| formula | space group | case | method | work function [eV] |
|---|---|---|---|---|
| CaIn | Pm3̄m | (100) face, In-terminated, with Ca beneath | DFT-r2SCAN | 4.06 |
| Ti3GaC2 | P63/mmc | (10-10) surface, ending in half a plane of TiGa over TiC | DFT-r2SCAN | 4.19 |
| MnO₄Ru | I4₁md | (101) face, Mn-terminated, with O beneath | DFT-r2SCAN | 3.58 |
| AgSbTe2 | R-3m | (10-14) surface, ending in AgSbTe2 over AgSbTe2 | r2SCAN+rVV10 | 4.38 |
| As₄S₃SiY₈ | R3̄m | (0001) face, terminated by a half layer of Y, with SiS₃ beneath | DFT-r2SCAN | 2.62 |
| CoNiSi₄ | R3̄m | (011̄2) face, terminated by 2 Si, with CoNi beneath | DFT-r2SCAN | 4.99 |
| Sc3Ir4Al | Pmmm | (010) surface, ending in ScIr2Al over Sc2Ir2 | DFT-r2SCAN | 4.52 |
| half-Heusler YPdSb | F-43m | (111) surface, ending in half a plane of Y over Pd | DFT-r2SCAN | 2.20 |
| Be₁₂Mo | I4/mmm | (100) face, Be-terminated, with Be and 4 Be beneath | DFT-r2SCAN | 5.01 |
| LaSrZn₁₀ | Pmmm | (011) face, SrLaZn₂-terminated, with 2 Zn beneath | DFT-r2SCAN | 2.82 |
| FeGaMn | I4mm | (001) face, Ga-terminated, with Fe beneath | DFT-r2SCAN | 4.09 |
| Ir₂NbTi | P4/mmm | (100) face, TiNb-terminated, with 2 Ir beneath | DFT-r2SCAN | 3.78 |
| Ba2GaSn3 | Cm | (001) surface, ending in Sn over Ba | DFT-r2SCAN | 3.40 |
| Sm5Tl3 | I4/mcm | (110) surface, ending in Sm2Tl2 over 2 Sm | DFT-r2SCAN | 3.65 |
| Ga₃Ge₂IrScY₂ | Amm2 | (011) face, Y-terminated, with Ge beneath | DFT-r2SCAN | 3.13 |
| As₂CuIn₃Se₂ | P4̄m2 | (100) face, In₂AsSe-terminated, with CuInAsSe beneath | r2SCAN+rVV10 | 3.97 |
| CaLaMg | P4/nmm | (100) surface, ending in half a plane of CaLaMg over CaLaMg | DFT-r2SCAN | 2.94 |
| MoPZr | P6̄2m | (112̄0) face, terminated by a half layer of Mo, with 3 P beneath | DFT-r2SCAN | 4.22 |
| AuPrSb₂ | P4/nmm | (001) face, terminated by a half layer of Sb, with Pr beneath | r2SCAN+rVV10 | 4.80 |
| Co₅GaMn₄ | P4/mmm | (100) face, Mn₄Ga-terminated, with 5 Co beneath | DFT-r2SCAN | 3.85 |
| Fe₄MnSi₃ | Amm2 | (100) face, Mn₂FeSi₃-terminated, with 2 Fe beneath | DFT-r2SCAN | 4.39 |
| BaMg₁₂ | I4/mmm | (101) face, Mg-terminated, with Mg and 4 Mg beneath | DFT-r2SCAN | 3.57 |
| GaGeSr | P6₃/mmc | (0001) face, Sr-terminated, with Ge beneath | DFT-r2SCAN | 3.04 |
| As₂Ni₂Sr | I4/mmm | (001) face, As-terminated, with 2 Ni beneath | DFT-r2SCAN | 4.79 |
| Zr6Zn5Ga | Immm | (100) surface, ending in Zr6Zn5Ga over Zr6Zn5Ga | DFT-r2SCAN | 4.15 |
| CrGaNbO₆ | P4₂nm | (110) face, terminated by 3 O, with Ga₂Cr₂Nb₂O₆ beneath | DFT-r2SCAN | 6.26 |
| CuDySb₂ | P4/nmm | (101) face, Sb-terminated, with CuSb beneath | DFT-r2SCAN | 4.56 |
| Ge₂PdSiSr | I4mm | (001) face, Sr-terminated, with Si beneath | DFT-r2SCAN | 2.28 |
| MoRu3 | Pmmn | (001) surface, ending in 2 Ru over MoRu | DFT-r2SCAN | 4.68 |
| antiperovskite manganese nickel nitride | - | (110) face, MnNiN-terminated, with 2 Mn beneath | DFT-r2SCAN | 4.16 |
| In₂OTi₆ | C2/m | (001) face, TiIn-terminated, with 2 Ti beneath | DFT-r2SCAN | 4.39 |
| Mn₂RuSi₃Ti₃ | Amm2 | (010) face, TiRuSi-terminated, with Mn beneath | DFT-r2SCAN | 4.53 |